Calculated properties

monoclinic Al₉Ga₁₃In₂N₁₅P₉ in Cm, No. 8, middle pair | GGA-PBEsol | D(E) averaged from about 0.4 eV below to about 0.4 eV above EF: 0.077 states/eV per atom
monoclinic zirconium nickel sulfide Zr₄NiS₈ in C2/m, No. 12 | optB88-vdW | D(E) averaged from about 0.4 eV below to about 0.4 eV above EF: 0.360 states/eV per atom
trigonal Zr₃Co₂PdAl₃ intermetallic in P31m, No. 157 | GGA-PBEsol | D(E) averaged from about 0.4 eV below to about 0.4 eV above EF: 0.589 states/eV per atom
hexagonal Ni₆CoPt intermetallic in P6̄m2, No. 187 | HSE (remark: doubtful: the cell isn't fully relaxed) | D(E) averaged from about 0.4 eV below to about 0.4 eV above EF: 0.375 states/eV per atom | spin polarisation near the Fermi level: -42.41 % | largest single-site spin moment (m_max): 2.365 μB
orthorhombic hafnium titanium telluride HfTiTe₄ in Imma, No. 74 | HSE | D(E) averaged from about 0.4 eV below to about 0.4 eV above EF: 0.185 states/eV per atom
PdNiGe in P4/nmm, Bi substituting for Pd, 1 in 8 | HSE | D(E) averaged from about 0.4 eV below to about 0.4 eV above EF: 0.302 states/eV per atom
tetragonal NiAl₂ intermetallic in I4/mmm, No. 139, indium incorporated on the aluminum sublattice (In(Al)) (10-fold site), 1 in 20 | GGA-PBEsol | D(E) averaged from about 0.4 eV below to about 0.4 eV above EF: 0.388 states/eV per atom
CoTeS2 in R-3m | r2SCAN+rVV10 | D(E) averaged from about 0.4 eV below to about 0.4 eV above EF: 0.409 states/eV per atom
Co2ZrSi2 in I4/mmm | HSE | D(E) averaged from about 0.4 eV below to about 0.4 eV above EF: 0.299 states/eV per atom | G_VRH: 136.8 GPa | modulus of elasticity (Hill average): 336.2 GPa | elastic modulus C11: 371.1 GPa | elastic modulus C12: 125.2 GPa | elastic modulus C13: 122.9 GPa
rhombohedral silver rhodium chloride Ag₂RhCl₆ in R3̄, No. 148, neutral silver monovacancy (V(Ag)), 36-atom cell | HSE06+D3(BJ) | D(E) averaged from about 0.4 eV below to about 0.4 eV above EF: 0.513 states/eV per atom
Ti3Ru2Cu in P4/mmm | HSE | D(E) averaged from about 0.4 eV below to about 0.4 eV above EF: 0.483 states/eV per atom
Ru3Rh in P-6m2, Co substituting for Rh (site 2 of 2), 16.7% Co | HSE | D(E) averaged from about 0.4 eV below to about 0.4 eV above EF: 0.708 states/eV per atom | spin polarisation near the Fermi level: -0.04 % | largest single-site spin moment (m_max): 2.295 μB
CaPtIn5 in P4/mmm, Ag substituting for In (11-fold site), 1 in 20 | r²SCAN | D(E) averaged from about 0.4 eV below to about 0.4 eV above EF: 0.314 states/eV per atom
tetragonal Fe₂Pt₂PdNi₃ intermetallic in P4mm, No. 99 | r²SCAN | D(E) averaged from about 0.4 eV below to about 0.4 eV above EF: 0.668 states/eV per atom | spin polarisation near the Fermi level: -53.95 % | largest single-site spin moment (m_max): 3.456 μB
trigonal HfCuZn intermetallic in P31m, No. 157, palladium incorporated on the copper sublattice (Pd(Cu)) (next to 6 Hf and 3 Zn), 1 in 9 | AM05 | D(E) averaged from about 0.4 eV below to about 0.4 eV above EF: 0.621 states/eV per atom
TiTa2NbCo8 in Pmm2, neutral Co vacancy (site 1 of 4), 24-atom cell | r²SCAN (remark: doubtful) | D(E) averaged from about 0.4 eV below to about 0.4 eV above EF: 1.160 states/eV per atom | spin polarisation near the Fermi level: -5.25 % | net spin magnetization integrated over the cell: 22.12 μB | largest single-site spin moment (m_max): 1.609 μB
rhombohedral titanium molybdenum carbide Ti₄MoC₅ in R3̄m, No. 166, zirconium incorporated on the titanium sublattice (Zr(Ti)) (site 1 of 2), 8.33% Zr | DFT-LDA (remark: doubtful: the cell may not be fully relaxed) | D(E) averaged from about 0.4 eV below to about 0.4 eV above EF: 0.286 states/eV per atom
CoPt9Sn2 in P4/mmm | r²SCAN (remark: not the ground state) | D(E) averaged from about 0.4 eV below to about 0.4 eV above EF: 0.570 states/eV per atom | spin polarisation near the Fermi level: -10.93 % | largest single-site spin moment (m_max): 2.465 μB
triclinic Y₆GeP₂Se₃ in P1̄, No. 2, neutral selenium monovacancy (V(Se)) (site 1 of 2), 36-atom cell | r²SCAN | D(E) averaged from about 0.4 eV below to about 0.4 eV above EF: 0.300 states/eV per atom
tetragonal NbWMo₂ intermetallic in P4/mmm, No. 123, neutral hydrogen interstitial (Hᵢ), 32-atom cell | r2SCAN+SOC | D(E) averaged from about 0.4 eV below to about 0.4 eV above EF: 0.449 states/eV per atom
rhombohedral calcium yttrium sulfide Ca₅Y₃S₈ in R3̄m, No. 166 | SOGGA11 | D(E) averaged from about 0.4 eV below to about 0.4 eV above EF: 0.265 states/eV per atom
monoclinic TiNb₃Co₇Cu intermetallic in Cm, No. 8 | DFT-LDA | D(E) averaged from about 0.4 eV below to about 0.4 eV above EF: 1.409 states/eV per atom
tetragonal Mg₄Sc₅Al intermetallic in P4/mmm, No. 123 | mBEEF | D(E) averaged from about 0.4 eV below to about 0.4 eV above EF: 0.840 states/eV per atom
Zr7TiCo4 in C2/m, close pair | GGA-PBEsol | D(E) averaged from about 0.4 eV below to about 0.4 eV above EF: 1.196 states/eV per atom | pair binding energy (negative = bound): -0.053 eV
tetragonal Ti₇Bi intermetallic in I4/mmm, No. 139, neutral titanium monovacancy (V(Ti)) (next to 2 Bi and 10 Ti), 32-atom cell | r2SCAN+SOC | D(E) averaged from about 0.4 eV below to about 0.4 eV above EF: 1.234 states/eV per atom
NaCl-type lutetium monosulfide, chlorine incorporated on the sulfur sublattice (Cl(S)), 6.25% Cl | HSE (remark: doubtful: the k-mesh, or the interpolation on it, may be too coarse) | D(E) averaged from about 0.4 eV below to about 0.4 eV above EF: 0.389 states/eV per atom
orthorhombic Hf₄Mn₃Ir intermetallic in Pmmm, No. 47 | vdW-DF-cx | D(E) averaged from about 0.4 eV below to about 0.4 eV above EF: 0.970 states/eV per atom | spin polarisation near the Fermi level: -33.19 % | largest single-site spin moment (m_max): 0.496 μB
monoclinic SnNbTe₂SSe in Pm, No. 6 | r2SCAN+D3(BJ) | D(E) averaged from about 0.4 eV below to about 0.4 eV above EF: 0.327 states/eV per atom | mixing enthalpy with respect to Pm NbSnS₃Se and Pm NbSnTe₃Se: 7.768 meV per atom
Pt4Cu3Sn in I4/mmm, neutral N interstitial, 32-atom cell | GGA-PBEsol | D(E) averaged from about 0.4 eV below to about 0.4 eV above EF: 0.403 states/eV per atom
trigonal LaPdZn intermetallic in P31m, No. 157, hafnium incorporated on the lanthanum sublattice (Hf(La)), 1 in 9 | r2SCAN+SOC | D(E) averaged from about 0.4 eV below to about 0.4 eV above EF: 0.651 states/eV per atom
Heusler Ga₂RhLi, neutral lithium on the rhodium site (Li(Rh)), 64-atom cell | DFT-LDA | D(E) averaged from about 0.4 eV below to about 0.4 eV above EF: 0.356 states/eV per atom
trigonal Ta₂NbFe₈Ga intermetallic in P3m1, No. 156, neutral tantalum monovacancy (V(Ta)) (next to 12 Fe, 1 Ga and 3 Nb), 36-atom cell | TASK (remark: doubtful) | D(E) averaged from about 0.4 eV below to about 0.4 eV above EF: 0.915 states/eV per atom | spin polarisation near the Fermi level: 2.51 % | largest single-site spin moment (m_max): 2.620 μB